[transition-state theory on rev-vdW-DF2//r²SCAN+rVV10] Si(100)-2×1 with the dangling bond of every dimer atom saturated by one H, etch step (*Si)2(*SiH)Si• + NF3(g) → (*Si)2(*SiH)SiF + NF2(g) (the dangling bond taking F from NF3), 1.18 nm² surface cell (remark: r2SCAN+rVV10 missed its lab check on barriers; semilocal DFT tends to lower or remove radicals' barriers): log₁₀[r(1 Torr, 25 °C)/s⁻¹] for reaction from the gas phase (r per free site) = 4.5, log₁₀[r(1 Torr, 250 °C)/s⁻¹] for reaction from the gas phase (r per free site) = 4.0, log₁₀[r(1 Torr, 600 °C)/s⁻¹] for reaction from the gas phase (r per free site) = 3.9
[LAK on r²SCAN geometries] amorphous Ga2O3 (a-Ga2O3), O atom (bonded to 3 Ga; 3.12 Å from the defect) at an O vacancy (charge +2; the missing O was bonded to 3 Ga; nearest metals Ga at 2.1 Å, Ga at 2.2 Å, Ga at 3.0 Å, Ga at 3.1 Å and Ga at 3.3 Å) (remark: such values missed their lab check; a learned potential made the glass; the sign means little, as η is near 1): NQCC C_Q for ¹⁷O = -4.42 MHz
[r²SCAN+rVV10] H-terminated Ge(110) (one H per top Ge atom) with 8.8 H per nm² additionally adsorbed, 1.36 nm² surface cell (remark: a rebuilt layer, which a real surface needn't reach): mean Bader charge of added H bonded to 1 Ge = -0.31 e, average H–Ge distance for added H with 1 bonded Ge neighbours = 1.531 Å
[LAK on r²SCAN geometries] GaAlAs2 (space group P-4m2) with 12.5% of the Al atoms replaced by C (1.4×10²¹ cm⁻³), ordered alloy supercell, periodic charge-neutral doping, pristine r2SCAN lattice constants, SOC not included (remark: not checked against measurements): calculated mean energy of the majority-spin in-gap impurity band above the valence band maximum = 1.26 eV, calculated lower edge of the majority-spin in-gap impurity band relative to the VBM = 0.82 eV, calculated top of the spin-up (majority) in-gap impurity band, referenced to the valence band top = 1.40 eV, occupancy of the majority-spin in-gap impurity band = 89 %, C-projected weight of the in-gap impurity band (majority spin) = 21 %, weight of the majority-spin in-gap impurity band on the neighbors of C = 40 %